Q: What does r2SCAN+rVV10 give for N2H4 on hydroxylated bixbyite Y2O3(111) with 3.1 bridging OH per nm² (adsorbed without dissociation, 0.52/nm²)?
A: The shortest adsorbate–surface N–Y distance is 2.65 Å, the minimum H-bond length, adsorbate N-H···O (H···acceptor distance) is 1.95 Å, the largest change in d(N–H) from the free to the adsorbed molecule is 0.017 Å and the largest change in nitrogen-nitrogen bond length on adsorption is 0.011 Å.